Computed values

- HgZn5Te6 (space group Cm): GGA-PBEsol electron effective mass 0.07 electron masses
- ordered InSe0.5S0.5 (space group P3m1), 2D sheet, 1L: LDA electron effective mass 0.20 electron masses
- Al8P3As2Sb3 (space group Pm): mBJ electron effective mass 0.33 electron masses
- YSc4AlN6 (space group C2/m): r²SCAN electron effective mass 0.30 electron masses
- Sn4Si3GeO16 (space group Imm2): LDA electron effective mass 0.23 electron masses
- Cs4Hg2TeS3 (space group Pm): PBE+D3(BJ) electron effective mass 0.52 electron masses
- WMoS2Te2 (space group Cm), 2D sheet, 2 monolayers: GLLB-SC electron effective mass 0.48 electron masses
- AsSbI6 (space group R3), sheet, 1 layer: PBE+D3(BJ) electron effective mass 0.36 electron masses
- WMo3SeS5Te2 (space group Pm): optB88-vdW (remark: doubtful: the gap is so narrow that the bands may be inverted) electron effective mass 0.69 electron masses
- CdGeBr4Cl2, sheet: GGA-PBEsol electron effective mass 1.91 electron masses
- ordered Mg0.5Cd0.5Cl2 (space group C2/m): r²SCAN electron effective mass 0.47 electron masses
- NaLiZn3Te4 (space group P-43m): WC electron effective mass 0.11 electron masses